Computed values

Compound & Space group & Case & Functional & Remark & Result \\
\hline
HfSrSi₂O₇ & Cmcm, no. 63 & - & HSE12 & - & computed direct gap E$_{g}$,dir 6.851 eV \\
HfNa$_{2}$Cs$_{2}$Te$_{4}$ & C222 & - & HISS & - & computed direct gap E$_{g}$,dir 3.183 eV; hole eff. mass (directional harmonic avg.) 0.953 mₑ \\
ordered Mg$_{0.5}$Zn$_{0.5}$S & R3m & - & HSE06 & - & computed direct gap E$_{g}$,dir 3.645 eV \\
ZrRu2Ge & Fm-3m & on the lattice of TiRu2Ge & LDA & doubtful: the gap is so narrow that the bands may be crossed or inverted & computed direct gap E$_{g}$,dir 0.170 eV \\